Calculated properties

Task: estimate the PBEsol on HSE06 geometries result for a Sc-on-Sn substitution in cassiterite (SnO2) (charge +1, spin 1, about C2v symmetry, nucleus: Sc with 6 O at 2.01 to 2.27 Å, part of the defect, 2.27 Å from the atom with the most spin) (remark: not checked against measurements; not a gapped ground state in this method).
Answer: nuclear quadrupole coupling constant of ⁴⁵Sc -26.2 MHz

Q: What does rev-vdW-DF2 give for the band of the symmetric Hf-Cl stretch of Cl bonded to Hf (mixed with the antisymmetric In-O stretch of OH bonded to three In; one mode per cell) at the reacting site after the step O-H* + HfCl4 → O-HfCl3* + HCl on hydroxylated bixbyite In2O3(111) surface with 3.4 bridging OH/nm² (simulation cell of 1.8 nm²) (remark: such values missed their lab check in r2SCAN+rVV10; noisy force constants; the product may have lower forms; less sure, as it couples to atoms that were held)?
A: The harmonic frequency is 323 1/cm.

Q: What does PBEsol ΔSCF on r²SCAN+rVV10 geometries give for a Cl atom (bonded to 2 Ga of the surface) of reacted HfCl4 (split into Cl3Hf (on Ga and O) and Cl (on Ga)) on bare β-Ga2O3 (010) surface (adsorbate coverage of 0.73 per nm²) (remark: its lab check passed, but had no case like this; the surface is metastable, as it has a lower form; other products may be lower)?
A: The BE(Cl 2p3/2) relative to E_vac of the surface prior to adsorption (single-line experimental calibration) is 205.62 eV.

Q: What does HSE06 on r²SCAN geometries give for an O atom (bonded to 3 In; 3.02 Å from the defect) at an O vacancy (charge +2; the missing O was bonded to 3 In; nearest metals In at 1.8 Å, In at 2.4 Å, In at 2.5 Å, In at 3.2 Å and In at 3.3 Å) in amorphous indium gallium zinc oxide with an atomic ratio of In:Ga:Zn = 10:1:1 (remark: such values missed their lab check; a learned potential made the glass)?
A: The ¹⁷O quadrupolar coupling constant C_Q is 4.92 MHz.

Q: What does PBEsol on r²SCAN+rVV10 geometries give for the W/o-Hf0.5Zr0.5O2/W stack in short circuit ((001)-oriented Pca2_1 film, (110)-oriented metal) (8 cation planes, ordered alloy film, bcc W strained in-plane to the film, monodomain with abrupt interfaces, P from cubic fluorite, top electrode's first atomic layer swapped entirely for Ru, down-polarized (away from the top interface)) (remark: not checked against measurements)?
A: The through-thickness electric field in the film (positive along P, negative against it) is 0.4 MV/cm.

Task: estimate the harmonic transition-state theory on r²SCAN+rVV10//rev-vdW-DF2 result for cyclo[CCCH2CH2CCCHCH]* + O* → cyclo[CCCH2CHCCCHCH]* + OH* on Ir(100) (remark: the same calculation in rev-vdW-DF2 missed its lab check on barriers).
Answer: log10 k_fwd (s⁻¹ per site, unit coverages) at 200 °C 1.8, log10 k_fwd (s⁻¹ per site, unit coverages) at 300 °C 3.8, log10 k_fwd (s⁻¹ per site, unit coverages) at 400 °C 5.2 and 300 °C reverse rate constant per site at unit coverages, log10(k/s⁻¹) 2.0

Task: estimate the HSE06 on r²SCAN geometries result for a Ga atom (bonded to 4 O; 3.44 Å from the defect) at an O vacancy holding one H (charge -1; as H on metal; the missing O was bonded to 4 In; nearest metals In at 1.8 Å, In at 2.1 Å, In at 2.5 Å, In at 2.5 Å and Ga at 3.4 Å) in amorphous In-Ga-Zn oxide (In:Ga:Zn = 4:1:1) (remark: such values missed their lab check; a learned potential made the glass; it may ionize in a larger cell; metals trap two of the electrons, and in HSE06 such forms are almost never as stable as charge +1).
Answer: C_Q (e²qQ/h) of ⁷¹Ga 11.1 MHz

Q: What does CCSD(T)//ωB97X-D3(BJ) give for the gas-phase ligand exchange SiHF3 + AlH3 → SiH2F2 + AlH2F (remark: not checked against measurements)?
A: The enthalpy of reaction at 298 K is -29.0 kJ/mol.

Task: estimate the TASK on r²SCAN+rVV10 geometries result for an orthorhombic (Pca2_1) Hf0.5Zr0.5O2(001) ferroelectric capacitor with Ti-terminated TiN(111) electrodes at zero bias (8 cation planes thick, ordered alloy, rock-salt TiN strained to fit the film, abrupt single-domain model, polarization counted from cubic fluorite, with Ta in place of all the outermost cations and 1/2 O added for each outermost cation at its top interface, polarized toward the top interface) (remark: not checked against measurements).
Answer: through-thickness electric field in the film (positive along P, negative against it) 1.7 MV/cm

Task: estimate the HISS result for missing O atom with H added, near the boundary of amorphous HfO2 on amorphous Al2O3 (within non-crystalline Al2O3, 0.1 Å from interface no. 1) (remark: one site in one model; a metastable level in HSE06; the glass itself may hold the carrier; the same calculation in HSE06 missed its lab check).
Answer: Et − Ev (+1/0), a-HfO2 5.46 eV

Q: What does r2SCAN give for O interstitial in amorphous In-Zn-O (In:Zn = 2:1) (charge -2, as an oxide ion, with O bonded to Zn at 1.90 Å, Zn at 1.98 Å, In at 2.10 Å) (remark: a learned potential made the glass)?
A: The highest harmonic LVM wavenumber of the defect in a rigid host is 573 1/cm and the Bader effective charge of that O is -1.28 e.

Q: What does rev-vdW-DF2 give for the fragmentation of surface-bound Co(CO)4 into Co(CO)3 and CO adsorbates on Si-terminated CoSi2(111) after preadsorption of 5.4 × 10¹⁴ Co atoms/cm² (A = 1.12 nm²) (remark: this method missed its lab check on clean surfaces' barriers; the program warned about an electronic state; no saddle, as the path falls straight to the products)?
A: The energy of the highest point on the proposed path relative to the gas-phase reactant is -3.34 eV.

Q: What does r²SCAN-D4/SMD//B3LYP-D4 give for aqueous Si-O scission with F⁻ as the etching species (SiF3-OSiH3 cluster for SiO2) (with 6 extra explicit water molecules and 1 M etchant, via an associative route) (remark: this method missed its lab check; in ωB97M-V/SMD it lies below a neighboring minimum, so is no barrier from that side)?
A: The free energy of the H-transfer transition state TS3 relative to the isolated reactants at 25 °C is -30.9 kJ/mol and the relative Gibbs energy of TS4 (hydrogen transfer, 25 °C, separated reactants taken as zero) is -28.2 kJ/mol.

Task: estimate the B3LYP-D4/C-PCM result for the intermediate in the aqueous cleavage of the Si-N bond of Si(CH3)3-NHSiH3 (a cluster model of SiCN) by two HF (3 further explicit waters, etchant at 1 mol/L, its parts already together, associative path; at this point: adduct).
Answer: internuclear distance of the scissile Si–N bond to the leaving group 2.295 Å, new Si–F bond length 1.798 Å and angle of the new bond relative to the bond to the leaving group 176 °

Q: What does vdW-DF2 give for the N adatom on Co(0001) with 1 ML of fcc-site H (1.19 adsorbates per nm²) (remark: not checked against measurements; at best metastable, as a reacted form is lower in r2SCAN+rVV10)?
A: The energy of adsorption, negative when adsorption is favorable is -3.62 eV and the adsorption energy referenced to half a gas-phase N2 molecule is 1.50 eV.

Q: What does r²SCAN on r²SCAN+rVV10 geometries give for intact adsorbed Hf(OtBu)4 on 0.25 ML O(hcp)/Ru(0001)-(2×2) (adsorbate coverage of 0.57 per nm²) (remark: a bond of the surface opens)?
A: The Φ (with adsorbate) is 4.25 eV.